DFT results

When NaGeP (R3m, #160) is calculated with r²SCAN, the mean electron effective mass is 0.28 m_e.

When MnAlSi (Fdd2, #43) is calculated with r2SCAN+rVV10, the mean electron effective mass is 1.10 m_e.

We ran r2SCAN+rVV10 on RbLiHfSe3 (Cmcm) and found that its mean electron effective mass is 0.54 m_e.

We ran r2SCAN+rVV10 on BeBr2 (Ibam) and found that its mean electron effective mass is 0.55 m_e.

We ran r2SCAN+rVV10 on B2AsS (P-3m1, #164) and found that its mean electron effective mass is 0.43 m_e.

We ran r2SCAN+rVV10 on Ag2ZnTeI2 (Pmn2_1, #31) and found that its mean electron effective mass is 0.17 m_e.

When KCuO (I4/mmm) is calculated with r²SCAN, the mean electron effective mass is 0.65 m_e.

We ran r²SCAN on 2H-cadmium(II) iodide and found that its mean electron effective mass is 0.53 m_e.

We ran r²SCAN on cesium monoxide (P-3m1, #164) and found that its mean electron effective mass is 0.40 m_e.

When petedunnite (CaZnSi2O6) (C2/c) (carriers: electrons) is calculated with HSE06 with spin-orbit coupling where it matters, the mean electron effective mass is 0.42 m_e.